First-principles data

## TaRuCu4 [F-43m]
r²SCAN results
density of states within about 0.2 eV of the Fermi level: 0.597 states/eV per atom
shear modulus (Hill average): 81.82 GPa
Young's modulus (Hill average): 218.6 GPa
elastic constant C11: 364.4 GPa
elastic constant C12: 151.2 GPa
elastic constant C44: 68.48 GPa

## Sc2LiCu2 [I4/mmm], on the lattice of Sc2PtCu2
HSE06 results
density of states within about 0.2 eV of the Fermi level: 0.447 states/eV per atom

## Mg2ScWO6 [C2/m, No. 12]
TM results
remark: doubtful: a missing or small moment may come from starting with too little spin, or none
density of states within about 0.2 eV of the Fermi level: 0.435 states/eV per atom

## CaLaFe4Ge4 [P4/mmm, No. 123]
HSE06 results
density of states within about 0.2 eV of the Fermi level: 0.367 states/eV per atom
spin polarisation near the Fermi level: -41.72 %
largest spin moment on one atom: 3.173 μB

## BaMn2Sn2 [I4/mmm]
HSE12 results
density of states within about 0.2 eV of the Fermi level: 0.092 states/eV per atom
largest spin moment on one atom: 4.620 μB

## IrCu4Ag [P3m1, No. 156], +3% uniaxial strain parallel to [11-20]
HSE06 results
remark: doubtful: the average over energy may be far from the value at the Fermi level itself, and can even change the other way
density of states within about 0.2 eV of the Fermi level: 0.383 states/eV per atom

## V3W2Al [P4/mmm, No. 123]
optB88-vdW results
density of states within about 0.2 eV of the Fermi level: 0.781 states/eV per atom

## CuNb [Pm-3m]
PBEsol results
density of states within about 0.2 eV of the Fermi level: 0.660 states/eV per atom
mean Fermi velocity: 4.173 10⁵ m/s

## Ca2CeIr [Cmcm, No. 63]
PBEsol results
remark: doubtful
density of states within about 0.2 eV of the Fermi level: 2.616 states/eV per atom

## In6CN2 [C2/m, No. 12]
r²SCAN results
density of states within about 0.2 eV of the Fermi level: 0.218 states/eV per atom
shear modulus (Hill average): 39.01 GPa
Young's modulus (Hill average): 101.8 GPa
Poisson's ratio (Hill average): 0.305
longitudinal speed of sound in a polycrystal: 4.229 km/s
transverse speed of sound in a polycrystal: 2.241 km/s

## CaLaIrZn [Amm2], -2.25% uniaxial strain along [001], other dimensions held
rev-vdW-DF2 results
density of states within about 0.2 eV of the Fermi level: 0.677 states/eV per atom
mean Fermi velocity: 3.641 10⁵ m/s

## CoNi3Si4 [R3, No. 146], biaxial ε∥ = +2%, (11-20) plane
PBEsol results
density of states within about 0.2 eV of the Fermi level: 0.305 states/eV per atom
energy relative to the unstrained cell: 8.613 meV/atom
mean in-plane stress, positive in tension: 6.098 GPa

## TaRhNi4 [F-43m, No. 216], biaxial ε∥ = +1%, (111) plane
PBEsol results
density of states within about 0.2 eV of the Fermi level: 1.135 states/eV per atom
energy relative to the unstrained cell: 3.364 meV/atom
mean in-plane stress, positive in tension: 4.406 GPa

## Hf2NbS5Te [Cm, No. 8], -0.5% uniaxial strain parallel to [100]
r2SCAN+D3(BJ) results
density of states within about 0.2 eV of the Fermi level: 0.365 states/eV per atom
energy relative to the unstrained cell: 0.262 meV/atom
uniaxial stress, positive in tension: -0.651 GPa

## CaLaSe2 [P4/mmm, No. 123], biaxial ε∥ = +0.75%, (001) plane
HSEsol+SOC results
density of states within about 0.2 eV of the Fermi level: 0.250 states/eV per atom
mean Fermi velocity: 8.977 10⁵ m/s
energy relative to the unstrained cell: 1.681 meV/atom
mean in-plane stress, positive in tension: 1.319 GPa

## HfZrNi2Au2Al2 [P3m1, No. 156]
LDA results
density of states within about 0.2 eV of the Fermi level: 0.474 states/eV per atom